Task: estimate the ωB97M-V//ωB97X-D3(BJ) result for the gas-phase dissociation SnMe3(OCH2CF3)⁻ → SnMe2(OCH2CF3) + CH3⁻ (remark: not checked against measurements; the ion is at best metastable; a dipole-bound anion wouldn't show in this basis).
Answer: dissociation energy D_0 2.91 eV

Task: estimate the ωB97M-V//ωB97X-D3(BJ) result for the gas-phase dissociation Ni(vtms)(CO)2⁺ → Ni(vtms)(CO)⁺ (rearranged) + CO (vtms: vinyltrimethylsilane) (remark: not checked against measurements; far from the other functionals; the double hybrid and the other functionals disagree).
Answer: dissociation energy D_0 0.76 eV

Q: What does ωB97M-V//ωB97X-D3(BJ) give for the gas-phase dissociation ZrCpCl⁻ → ZrCp⁻ + Cl (remark: not checked against measurements; a ground state's spin is unsure; spin-contaminated)?
A: The dissociation energy D_0 is 5.67 eV.

Q: What does ωB97M-V//ωB97X-D3(BJ) give for the gas-phase dissociation WPhF5⁺ (rearranged) → WF5⁺ + Ph (remark: not checked against measurements)?
A: The dissociation energy D_0 is 2.52 eV.